At the PBEsol level, Si at the Ir Σ3 (112)[1-10] symmetric tilt GB (fcc) (area per solute atom of 0.72 nm²) (remark: the same calculation in r2SCAN missed its lab check) shows a segregation energy from a substitutional site in bulk Ir (negative if bound) (most stable site) of -0.51 eV.